First-principles data

tetragonal La-Ag-In compound La2AgIn8 (P4/mmm, tetragonal), O_{i} / DFT (r2SCAN) / binding energy E_b of one inserted O atom: 2.78 eV / partial atomic volume of a single added O atom: 14.6 Å^3 / M_tot(host cell + one O atom) − M_tot(host cell): 0.00 μB
LaRu4Ge6 (I-42m) / DFT (r2SCAN) / shear modulus μ: 79 GPa / Young's modulus: 203 GPa
HoPd2Si (Pnma) / DFT (r2SCAN) (remark: 4f moments left out) / net magnetization: 0.00 μ_B/atom; vs measured: saturation moment per atom = 1.92 μB (Fe3C type)
tetragonal rubidium iron phosphide (RbFe2P2) (I4/mmm, tetragonal) / DFT (r2SCAN) / density: 4.15 g/cm³ / ΔE vs. competing phases: -61 meV per atom / cohesive energy per atom: 3.87 eV/atom